Task: estimate the HSE06 result for C5H4O2 in #33.
Answer: calculated band gap 4.01 eV

Q: What does HSE06 give for SrMgNiH4 in #198?
A: The calculated band gap is 2.80 eV.

Task: estimate the HSE06 result for CaBePu2N4 in Cmcm.
Answer: calculated band gap 0.71 eV

Task: estimate the HSE06 result for Ba2Ti3Nb4O18 in #14.
Answer: calculated band gap 4.35 eV

Task: estimate the HSE06 result for Y4PdGe3 in Pmm2.
Answer: calculated band gap 0.00 eV

Q: What does r²SCAN give for Hf3ZrNb8 in #160?
A: The calculated band gap is 0.00 eV.

Task: estimate the HSE06 result for Ba7AsS5 in Cmcm.
Answer: calculated band gap 0.00 eV

Q: What does r2SCAN+rVV10 give for C7H7ClO2S in #14?
A: The calculated band gap is 3.95 eV.

Q: What does r²SCAN give for Hg2V2O7 in #62?
A: The calculated band gap is 1.88 eV.

Task: estimate the r²SCAN result for Sc4HfIr5 in #123.
Answer: calculated band gap 0.00 eV

Task: estimate the r²SCAN result for ZrS2 in P21/m.
Answer: calculated band gap 1.34 eV
When ZrS2 (P-3m1) is measured, the band gap is 1.82 eV.

Q: What does HSE06 give for Ba2LaTeO6 in I4/m?
A: The calculated band gap is 0.00 eV.

Task: estimate the HSE06 result for CsKSn2O3 in R-3m.
Answer: calculated band gap 1.74 eV

Task: estimate the HSE06 result for Li5CrBr4Cl4 in #65.
Answer: calculated band gap 3.30 eV

Task: estimate the HSE06 result for ErP3O9 in Cc (remark: 4f levels left out).
Answer: calculated band gap 7.66 eV

Task: estimate the HSE06 result for Rb2Pa2O5F2 in #139.
Answer: calculated band gap 4.72 eV

Q: What does HSE06 give for Cs3ErY2Te6 in C2/m (remark: 4f levels left out)?
A: The calculated band gap is 1.93 eV.

Q: What does HSE06 give for RbLiHgF6 in #149?
A: The calculated band gap is 2.46 eV.

Q: What does HSE06 give for LiAlI4 in #82?
A: The calculated band gap is 4.56 eV.

Q: What does HSE06 give for Li4EuN2 in #141?
A: The calculated band gap is 0.65 eV.

Task: estimate the r²SCAN result for AgCd3Hf3F20 in #176.
Answer: calculated band gap 0.95 eV

Q: What does HSE06 give for C16H13IN2S in #2?
A: The calculated band gap is 3.46 eV.

Task: estimate the HSE06 result for Ba2AgUO6 in #12.
Answer: calculated band gap 1.77 eV

Task: estimate the HSE06 result for Sr2ScGaO5 in #36.
Answer: calculated band gap 4.93 eV